Computed values

| formula | system | theory | remark | work function shift relative to the uncoated surface [eV] |
|---|---|---|---|---|
| bare Ru(0001) | ordered monolayer of the thiol C11H24S (R-SH → RS* + ½ H2, R = undecyl), 4.54 molecules per nm², 2 per cell | r2SCAN+rVV10 on rev-vdW-DF2 geometries | this kind of calculation missed its lab check; such changes were mostly too negative | -2.32 |